Q: What does r²SCAN give for PtPdNi2Si2 in P4mm, No. 99 (under uniaxial strain of +1.6% in the [001] direction)?
A: The volume is 12.7 Å³ per atom.

Q: What does PET-OMat-S (machine-learned potential) give for CoNiZn2 in P4/mmm, No. 123?
A: The volume is 12.0 Å³ per atom.

Q: What does MACE-MPA-0 (machine-learned potential) give for YLaSi2 in Pmc2_1, No. 26?
A: The volume is 23.6 Å³ per atom.

Q: What does vdW-DF-C09 give for CaAg4P2 in Cmmm, No. 65?
A: The volume is 18.0 Å³ per atom.

Q: What does r²SCAN give for Au2HgSiS3Te in Cm, No. 8 ((001) in-plane biaxial strain of +0.75%)?
A: The volume is 25.5 Å³ per atom.

Task: estimate the PET-MAD-S 1.6 (machine-learned potential) result for TiAsSe in C2/m.
Answer: volume 18.2 Å³ per atom

Task: estimate the PET-MAD-S 1.6 (machine-learned potential) result for KLi2AsS4 in I-42m.
Answer: volume 22.4 Å³ per atom

Q: What does MACE-MPA-0 (machine-learned potential) give for TlInSeCl6 in I-4, No. 82?
A: The volume is 29.8 Å³ per atom.